- the product complex of the gas-phase protolysis Rh(CH2CHCH2)(CO)2 + HCl → RhCl(CO)2 + CH3CHCH2, singlet: ωB97X-D3(BJ) Rh-C bond length (bond that breaks during the reaction) 2.28 Å, Rh-C MBO (bond broken on reaction) 0.84, H-Cl bond length (bond that breaks during the reaction) 4.57 Å, H-Cl MBO (bond broken on reaction) 0.00, Rh-Cl bond distance (bond that forms during the reaction) 2.32 Å, Mayer bond order of the new Rh–Cl bond made by the reaction 0.74